First-principles data

Q: What does DFT-r2SCAN give for cleavage through a sheet of interstitial H in the (111) plane of cubic copper (Cu) [Fm3̄m] (4.52 H atoms/nm² (1 per 4 primitive surface cells), charge-neutral supercell, cleaved between atomic layers 2.06 Å apart) (remark: not checked against measurements)?
A: The relaxed work of separation W_sep (both surfaces combined) is 2.57 J/m².